| Crystal | Case | Method | Remark | Reaction energy of the ligand's uptake [eV] |
|---|---|---|---|---|
| bare amorphous Al2O3 surface | reaction AlCl3* + PMe3(g) → AlCl3(PMe3)* at a top Al atom (originally bonded to 3 O), 1.11 nm² surface cell | ωB97M-V//r²SCAN+rVV10 | not checked against measurements; a state may be metastable; one patch of a glass that a learned potential made | -0.92 |